Simulation summary

harmonic transition-state theory on rev-vdW-DF2 gives c-[CCCH₂CHCHCHCH₂CH]* + O* → c-[CCCH₂CHCHCCH₂CH]* + OH* on Rh(111) (remark: this method missed its lab check on barriers) a log10(kf/s⁻¹) at 200 °C, per site at unit coverages of -0.7, a log10(kf/s⁻¹) at 300 °C, per site at unit coverages of 1.7, a log10(kf/s⁻¹) at 400 °C, per site at unit coverages of 3.4 and a lg(k_rev/s⁻¹) at 300 °C, site-normalised, unit coverages of 2.8. ωB97M-V//ωB97X-D3(BJ) predicts that gaseous RuFCl3 (name: trichlorofluororuthenium) (remark: a ground state's spin is unsure) has a ground-state multiplicity of 1. r²SCAN + Boltzmann transport with a constant relaxation time gives hexagonal Mg₃Pd intermetallic (space group P6₃/mmc) (r2SCAN structure) (remark: this method missed its lab check on Hall coefficients for a constant mean free path; a component's sign depends on the scattering that is assumed) an initial slope dρ_H/dB of the ordinary Hall resistivity for B ∥ a at 295 K (negative if electron-like) of 0.183 ×10⁻¹⁰ m³/C, a low-field ordinary Hall coefficient RH at 295 K for B ∥ c of 1.17 ×10⁻¹⁰ m³/C and an ordinary RH at 295 K (low-field limit, directional average, negative if electron-like) of 0.512 ×10⁻¹⁰ m³/C. r²SCAN+rVV10//rev-vdW-DF2 gives the reaction Mo(CH2CHCH2)Cp(CO)2(g) + 3 CH3OH(g) → Mo(s) + 8/3 CH3CHCH2(g) + 3 HCHO(g) + 2 CO(g) (remark: this method missed its lab check, putting depositions too far uphill) a reaction energy from total electronic energies of 4.48 eV, a reaction free energy at 200 °C with each gas at 1 bar of 1.13 eV, a reaction free energy at 300 °C with each gas at 1 bar of 0.52 eV and a reaction free energy at 400 °C with each gas at 1 bar of -0.07 eV. DD-RSH-CAM predicts that a Na dopant on a Si site (Na_Si) in 4H-SiC (on the 2a site with 4 C neighbours at a mean 1.88 Å) has a nearest-neighbour Na–C distance, charge state -2 of 2.18 Å, a sodium displacement from the lattice site in the -2 charge state of 0.07 Å, a nearest-neighbour Na–C distance, charge state -3 of 2.19 Å and a sodium displacement from the lattice site in the -3 charge state of 0.05 Å. PBEsol on r²SCAN geometries gives a La dopant on an Al site (La_Al) in tetragonal TiAl₃ intermetallic (space group I4/mmm) (the lowest of the inequivalent sites) (remark: not checked against measurements) a dissolution energy of La with elemental bulk La and Al as reference states of 2.20 eV. RPBE//rev-vdW-DF2 predicts that cyclo[CH(SiH₂)CHCHCHCH](ads) on Mo₅Si₃(110), Si-terminated (remark: the same calculation in rev-vdW-DF2 missed its lab check) has a formation energy referenced to gas-phase SiH₄, CH₄ and H₂ of 5.83 eV. r²SCAN+SOC predicts that tetragonal CaNiGe (calcium nickel germanide) (space group P4/nmm) (r2SCAN structure) has a mean Fermi velocity vF of 4.32 ×10⁵ m/s. r²SCAN+rVV10 predicts that zinc blende Al₀.₆₇Sc₀.₃₃N co-doped with 4.17% Ca and 4.17% Si on the cation sites (stress-free, one quasi-random Al28Sc16Si2Ca2N48 cell) (remark: not checked against measurements) has a lattice constant a of 4.555 Å. RPBE gives the Σ41 (443)[1-10] symmetric tilt grain boundary in fcc Cu (remark: not checked against measurements; a lower structure may exist; may depend on the cell's size) a work of separation of 1.93 J/m^2. binary-encounter-Bethe (BEB) theory on Hartree-Fock orbitals with an ωB97M-V threshold predicts that gaseous Sn(vinyl)3 (name: trivinyltin) (remark: not checked against measurements) has a maximum total ionisation cross section by electron impact of 18.8 Å² and an electron energy at the peak of the ionisation cross section of 67 eV. r²SCAN+rVV10 gives MoO2Cl2 adsorbed on a full inhibitor layer of 1,2-ethanedithiol (bound by ethanedithiol + NH2* → C2H5S2* + NH3; 3.4 per nm²), less one molecule per cell, on amorphous Si3N4 with 4.3 NH2 and 4.3 NH per nm² (1.16 nm² cell) (remark: one patch of a glass that a learned potential made; the reference layer relaxed to a lower form; the slab has a lower form) a shortest adsorbate–surface O–H distance (O of the adsorbate, H of the surface) of 2.27 Å, a shortest adsorbate–surface Cl–H distance (Cl of the adsorbate, H of the surface) of 2.21 Å, a shortest Mo–S distance between the molecule and an inhibitor (Mo in the molecule, S in the inhibitor) of 2.77 Å, a precursor Mo height above the top non-hydrogen atom of the undisturbed layer of -0.9 Å and a Bader charge of the adsorbate of -0.20 e. HSE06 gives a vacant Y site (Va_Y) in cubic Y₂O₃ (charge 0, spin 1/2, on the Y site with 6 O at a mean 2.28 Å, about C2 symmetry, nucleus: Y with 6 O at 2.19 to 2.61 Å, 2.61 Å from the atom with the most spin, mean of 2 alike) (remark: the isotropic part lacks core polarization) an isotropic HFCC of ⁸⁹Y of 1.37 MHz and a ⁸⁹Y uniaxial hyperfine constant (A∥ − a_iso)/2 of -0.22 MHz. HSE06 predicts that the complex formed by a F dopant on an O site and a F dopant on an O site (F_O–F_O) in α-quartz SiO₂ (in its lowest form at each charge) (remark: the pair may not be bound; its two charges lie on unlike sites or axes; not checked against measurements) has a (0/-2) charge transition level above the VBM at -1.5% hydrostatic volume change of 7.129 eV, a (0/-2) charge transition level above the VBM at +1.5% hydrostatic volume change of 7.182 eV, a Fermi level above EV at which the stable charge state changes between 0 and -2, with -2% biaxial strain in the (001) plane of 7.105 eV, an ε(0/-2) − E_VBM for the lowest-energy orientation under [100] uniaxial stress at -1% strain of 7.125 eV and an ε(0/-2) − E_VBM for the lowest-energy orientation under [100] uniaxial stress at +1% strain of 7.158 eV. ωB97M-V//ωB97X-D3(BJ) gives the gas-phase ion-pair formation e⁻ + RhCp(C2H4) → Rh(C2H4)⁺ + Cp⁻ + e⁻ (remark: not checked against measurements) a thermodynamic energy threshold E_thr at 0 K of 8.37 eV. RPBE ΔSCF on r²SCAN+rVV10 geometries gives a surface Ni atom (bonded to 5 Si, and to Ga of the adsorbate; 0.1 Å below the adsorbate-free surface's top heavy atom) beside reacted GaEt3 (split into C2H5Ga (on Ni) and 2 × C2H5 (on Si)) on bare NiSi (010) substrate (Pnma axes, b < a, c) (coverage 0.89 per nm²) (remark: its lab check passed, but had no case like this; the thin slab distorts; the surface is metastable, as it has a lower form; its calibration, in a metal, may not carry over; other products may be lower) a Ni 2p3/2 binding energy (referenced to the Fermi level, calibrated to one measured line) of 853.22 eV.